First-principles data

MoTaS2Se2 (#10), 2D sheet, thickness 1 layer | DFT (LDA) (remark: doubtful) | workfunction 6.06 eV
WTa2 (001) (#139), 4.9-Å-thick slab | EAM (force field) | γ_surf 2.43 J/m^2
Mo3NbTi2N6 (#146) | v2-sregTM | DOS near E_F (about ±0.4 eV) 0.353 states/eV per atom
AgNbHf (100) (#129), 5.1-Å-thick slab | r2SCAN+SOC | workfunction 3.66 eV
AlNiCuTi (#216) | DFT-PBEsol | 589 nm reflectivity 47.28 % | real refractive index (589 nm) 3.234 | k (589 nm) 2.571 | real refractive index (193 nm) 1.470 | k (193 nm) 2.237
Zn3Mg3S5Se (#8), neutral zinc-on-magnesium antisite defect (next to 4 S), 36-atom host supercell, chemical potentials taken from the elemental phases | SevenNet-0 (machine-learned potential) | defect formation enthalpy ΔH_f 1.25 eV
Ag5Cu2 (I4/mmm) | DFT-r2SCAN | length of lattice vector a 2.880 Å | lattice parameter c 26.38 Å
Li3NaPo4Se4S4 (#21) | DFT-HSE06 | DOS near E_F (about ±0.4 eV) 0.174 states/eV per atom